## α-Ga2O3 (R-3c) with Ta on 6.25% of the Ga sites (2.6×10²¹ cm⁻³), periodic array of neutral dopants, at the undoped r2SCAN lattice, no spin-orbit coupling
LAK on r²SCAN geometries results
remark: not checked against measurements; dopant states pin the Fermi level, so the carrier count is an estimate
mean energy of the second-lowest majority-spin Ta d level in the conduction band above the valence band edge: 5.73 eV
lower edge of the second-lowest majority-spin Ta d resonance in the conduction band relative to the valence band maximum: 5.63 eV
second-lowest majority-spin Ta d CB-level top, E − E_VBM: 5.78 eV
electron occupancy of the next-to-lowest majority-spin Ta d level lying in the conduction band: 0.0 %
share on Ta of the second-lowest majority-spin Ta d level in the conduction band: 73 %